{"compound": "initially clean Al(110) with 2.2 F atoms added per nm²", "system": "recoil ejection of F from the surface, PKA: outermost F with 1 F–Al bond to the surface, direction: outward normal, cell: 0.90 nm², temperature: 0 K", "method": "r2SCAN+rVV10 on r2SCAN geometries", "remark": "the same calculation in r2SCAN missed its lab check on differences between elements' cohesive energies", "vertical dissociation energy for removing a neutral fluorine atom at fixed geometry [eV]": 5.51}